Calculated properties

1. Ag5 Ba2 La1 S6 [C2/m]: DFT (PBE) density 5.59 g/cm³, energy above competing phases -12 meV/atom, cohesive energy 3.87 eV/atom
2. Cs1 Na2 Sb1 [Fm$\bar{3}$m], element: Na: PBEsol, harmonic lowest optical phonon at Γ (negative if imaginary) by PBEsol 62 cm⁻¹, highest phonon at Γ without the LO shift by PBEsol 129 cm⁻¹, lowest phonon among the waves that double the cell (negative if imaginary) by PBEsol 24 cm⁻¹, most imaginary phonon (negative, or 0 if there is none) by PBEsol 0 cm⁻¹, top of the phonon spectrum by PBEsol 160 cm⁻¹, mean phonon frequency by PBEsol 89 cm⁻¹